Computed values

| Crystal | Symmetry | Case | Functional | Remark | Result |
|---|---|---|---|---|---|
| ordered Hg0.5Zn0.5Se0.5Te0.5 (11-20) surface | P3m1 | 4.3 Å thick film | SevenNet-0 (machine-learned potential) | - | surface energy γ 0.1 J m⁻² |
| Ti2NbZn intermetallic | I4/mmm | (100)-oriented surface, 7.9 Å thick film | DFT-r2SCAN | - | average nearest-neighbor distance 2.738 angstrom; separation of the film's two opposite outermost atomic planes 5.892 angstrom; minimum nearest-neighbour distance 2.696 angstrom |
| Nb2CN (11-20) surface | P-6m2 | 6.0 Å thick film | DFT-PBEsol | - | surface energy γ 3.2 J m⁻² |
| TlTaSe3 (thallium tantalum selenide) | Pnma | (001)-oriented surface, 22.1 Å thick film | PET-OMAD-S (machine-learned potential) | - | surface energy γ 0.1 J m⁻² |
| NbWMo2 intermetallic | P4/mmm | neutral interstitial hydrogen, 32-atom host supercell | DFT-PBEsol | - | density of states within about 0.4 eV of the Fermi energy 0.479 states/eV per atom |
| Ni2AuCu intermetallic | I-4m2 | neutral nickel vacancy (site 1 of 2), pure-element reservoirs, 32-atom supercell | N12 | doubtful: it includes the strain energy of another functional's geometry | defect formation enthalpy ΔHf 1.1 eV |
| BaRhIrSn2 intermetallic | P4/nmm | (100)-oriented surface, 6.9 Å thick film | vdW-DF-cx | doubtful: it includes the strain energy of another functional's geometry | surface energy γ 1.2 J m⁻² |
| LaCoO3 (lanthanum cobalt oxide) | R-3c | yttrium atom occupying a lanthanum lattice site, 1-in-8 replacement | DFT-r2SCAN | - | substitution energy 0.1 eV |